Sc2Hf2C3 [#12] / DFT-r2SCAN / theoretical E_g^SOC 0.00 eV
NbIn [I4/mmm] / DFT-r2SCAN / C_abs/V of a small sphere in water (400–700 nm) 9.9 μm²/μm³ / C_abs/V of a small sphere in water (700–1350 nm) 4.1 μm²/μm³
Rb2PdSe16 [#117] / r2SCAN+rVV10 / energy above the convex hull 0.0 meV atom⁻¹ / cohesive energy 2.91 eV/atom / density 4.63 g cm⁻³
NaAmW2O8 [#82] / DFT-HSE06 / theoretical band-gap energy 3.5 eV